{"formula": "ZnFeO3", "sg": "P-1", "xc": "r²SCAN", "mean spins with what they induce (Fe) [μB]": 3.82}
{"formula": "Sr₂HfSnO₆", "sg": "P2₁/c", "xc": "r²SCAN", "mean Bader basin volume (Sr) [Å³]": 16.2, "mean Bader basin volume (Hf) [Å³]": 9.7, "mean Bader basin volume (Sn) [Å³]": 9.6, "mean Bader basin volume (O) [Å³]": 13.8}
{"formula": "C₁₄H₂₀N₆O₈S₂Zn", "sg": "P1̄", "xc": "r2SCAN+rVV10", "nearest neighbours (O–H) [Å]": 0.98, "nearest neighbours (C–H) [Å]": 1.08, "nearest neighbours (C–N) [Å]": 1.30, "nearest neighbours (C–O) [Å]": 1.35, "nearest neighbours (C–C) [Å]": 1.38, "nearest neighbours (C–S) [Å]": 1.68}
{"formula": "NbAu₈Al₂", "sg": "C2/m", "xc": "r²SCAN", "resistivity times mean free path along worst axis [×10⁻¹⁶ Ω m²]": 21.7}
{"formula": "La₅Rh₂Au₅", "sg": "C2/m", "xc": "r²SCAN", "states at Fermi level with spin-orbit coupling [per eV per atom]": 0.58}
{"formula": "Hf₄Sn₂CN", "sg": "P3̄m1", "xc": "r²SCAN", "mean interband ε2 from 800 to 2500 nm": 30}
{"formula": "ZrCu₉", "sg": "C2/m", "xc": "r²SCAN", "mean Bader charge (Zr) [e]": 1.54, "mean Bader charge (Cu) [e]": -0.17}
{"formula": "La₂NiPd₃Al₄", "sg": "P4̄m2", "xc": "r²SCAN", "mean Bader basin volume (La) [Å³]": 21.9, "mean Bader basin volume (Ni) [Å³]": 20.8, "mean Bader basin volume (Pd) [Å³]": 29.1, "mean Bader basin volume (Al) [Å³]": 10.2}
{"formula": "TlRh(SO₄)₂", "sg": "C2/m", "xc": "r²SCAN", "electron mass (along b) [m_e]": 0.72, "electron mass (at 8° from [10−1]) [m_e]": 2.9, "electron mass (at 7° from [101]) [m_e]": 17}
{"formula": "LaAgSeS", "sg": "R-3m", "xc": "r2SCAN+rVV10 shifted to the HSE06 gap", "refractive index at 589 nm (across c)": 2.91, "refractive index at 589 nm (along c)": 2.85}
{"formula": "SmCuO2", "sg": "R-3m", "xc": "r²SCAN", "distance to the next valence band [eV]": 0.00}
{"formula": "C₁₁H₁₂O₅", "sg": "Cc", "xc": "r2SCAN+SOC", "valence spin splitting [meV]": 0.00, "conduction spin splitting [meV]": 0.00}
{"formula": "Sc5PdAu4", "sg": "P4/mmm", "xc": "r²SCAN", "formation energy [eV/atom]": -0.86}
{"formula": "Sc6As2TeS3", "sg": "C2/m", "xc": "r²SCAN", "mean interband ε2 from 800 to 2500 nm": 16}
{"formula": "Nd2Ni12P7", "sg": "P-6", "xc": "r²SCAN", "interband ε2 (0.5 eV)": 92, "interband ε2 (0.75 eV)": 53, "interband ε2 (1 eV)": 42, "interband ε2 (1.25 eV)": 30, "interband ε2 (1.5 eV)": 20, "interband ε2 (2 eV)": 14}
{"formula": "TbPt₂In", "sg": "P6₃/mmc", "xc": "r²SCAN", "shear modulus [GPa]": 41.4, "Young's modulus [GPa]": 113, "Poisson ratio": 0.36, "density [g/cm³]": 13.6, "hydrostatic bulk modulus [GPa]": 135, "universal anisotropy index": 0.21}
{"formula": "Mg6Pt2Ga", "sg": "Immm", "xc": "r²SCAN", "colour CIELAB (L*)": 90, "colour CIELAB (a*)": -1, "colour CIELAB (b*)": 5, "colour CIELAB (C*)": 5}
{"formula": "MgIr₅Ga₄", "sg": "P4/mmm", "xc": "r²SCAN", "states at the Fermi level per eV per atom of its element (Ir 5d)": 0.19, "states at the Fermi level per eV per atom of its element (Ga 4s)": 0.043, "states at the Fermi level per eV per atom of its element (Ga 4p)": 0.056}
{"formula": "TaFeCoZn", "sg": "F4̄3m", "xc": "r²SCAN", "volume [Å³/atom]": 13.1}
{"formula": "Sc₄InSiN₂", "sg": "P6̄m2", "xc": "r²SCAN", "mean Bader basin volume (Sc) [Å³]": 10.6, "mean Bader basin volume (In) [Å³]": 30.9, "mean Bader basin volume (Si) [Å³]": 25.9, "mean Bader basin volume (N) [Å³]": 14.7}
{"formula": "Hf₄CuP", "sg": "P4/mcc", "xc": "r²SCAN", "permittivity at 633 nm (ε1)": -1.4, "permittivity at 633 nm (ε2)": 19}
{"formula": "ScAuSn", "sg": "P6₃mc", "xc": "r²SCAN", "plasma frequency [eV]": 1.48, "rms Fermi velocity [×10⁵ m/s]": 3.37, "resistivity times mean free path [×10⁻¹⁶ Ω m²]": 97.5, "lowest plasma frequency [eV]": 1.03, "highest plasma frequency [eV]": 1.66, "resistivity times mean free path along best axis [×10⁻¹⁶ Ω m²]": 83.0}
{"formula": "Sc₃Ru₃AlGe₂", "sg": "P6̄2m", "xc": "r²SCAN", "bulk modulus [GPa]": 156}
{"formula": "CaY₂Ga₉", "sg": "P4/mmm", "xc": "r²SCAN", "unscreened plasma energy of free electrons [eV]": 6.72, "lowest plasmon [eV]": 13.90, "plasmonic quality −ε1/ε2 at 633 nm": 0.71, "sunlight absorbed by an opaque piece [%]": 25, "daylight through a 10 nm film [%]": 13, "width of hyperbolic range [eV]": 0.00}